Calculations on hafnium oxide (100) (Pca2$_1$, no. 29) (7.8 Å thick film) with RPBE yield an ionization energy of 7.07 eV.
With AM05, we obtain for a Pd atom occupying a Ni lattice site (Pd$_{\mathrm{Ni}}$) in PtNiSi$_2$ (Pmc2$_1$, no. 26) (1 of 8 replaced) a density of states within about 0.4 eV of the Fermi level of 0.270 states/eV per atom.